Calculated properties

r²SCAN gives H_i near the o-HfO$_{2}$(100)/a-SiO$_{2}$ interface (o-HfO$_{2}$, d = 4.0 Å from interface 2, coordinated by 1 O for q = +1 and by 3 Hf for q = -2) (remark: one site in one model; one charge is only metastable; its depth differs with its charge; the same calculation in HSE06 missed its lab check) a trap level E$_{t}$(-1/-2) referenced to E$_{V}$ of orthorhombic HfO$_{2}$ of 5.33 eV.